Simulation summary

freestanding HfO2 membrane with (010) faces and 6 cation layers, derived from the polar oIII polymorph (Pca2_1), polar axis c, with 1 × (3 O replaced by 2 N) on each face per 26 Å² cell
functional: HSE06 on r²SCAN+rVV10 geometries
remark: not checked against measurements
surface energy (mean of both faces, relative to the crystal and free NH3 and H2O at 0 K): 4.69 J/m²
energy relative to the bulk monoclinic (P21/c) phase and free NH3 and H2O at 0 K: 1356.6 meV per cation
energy of the crystal that it was cut from relative to the bulk monoclinic (P21/c) phase: 72.4 meV per cation
energy change from the bare film (per 3 O replaced by 2 N, taking up NH3 and giving off H2O, negative if favorable): 4.537 eV
magnitude of the difference between its faces' vacuum levels: 0.00 eV
change in ionisation energy from the bare film (from the bulk band edge, mean of both faces): -0.31 eV

isolated slab with 5 metal-atom layers built from bulk P21/c ZrO2 in the (-111) orientation, with 1 HF taken up on each face per 44 Å² cell
functional: one-shot HSE06 on r²SCAN+rVV10 orbitals and geometries
remark: not checked against measurements
surface energy (mean of both faces, relative to the crystal and free HF at 0 K): 0.42 J/m²
energy relative to the bulk monoclinic (P21/c) phase and free HF at 0 K: 116.9 meV per cation
energy change from the bare film (per HF taken up, negative if favorable): -1.722 eV